First-principles data

When a V_O defect in the vicinity of the interface between HfO$_{2}$/SiO$_{2}$ and Si$_{0.5}$Ge$_{0.5}$(001) coherently strained to Si (0.7 Å into the amorphous SiO2 from interface 1, the upper (001) face of Si0.5Ge0.5 against SiO2, total charge 0, reaction: Si-Si + H2O → Si-OH + H-Si) is calculated with HISS (remark: one path at one site in one model; not checked against measurements), the energy of the initial state relative to the neutral site alone and H2O in the gas is -0.02 eV, the energy of the transition state relative to the neutral site alone and H2O in the gas is 0.93 eV and the energy of the final state relative to the neutral site alone and H2O in the gas is -1.45 eV.
We ran r²SCAN+rVV10 on a V_O defect in the vicinity of the polar-face 4H-SiC/nitrided SiO$_{2}$ interface (0.6 Å into the amorphous SiO2 from interface 2, the C face, (000-1), of 4H-SiC against nitrided SiO2, total charge 0, reaction: Si-C + H2O → Si-OH + H-C) (remark: one path at one site in one model; an end point may not be fully relaxed; may include a change elsewhere in the stack; the path dips below its start; not checked against measurements) and found that its energy of the initial state relative to the neutral site alone and H2O in the gas is 0.18 eV.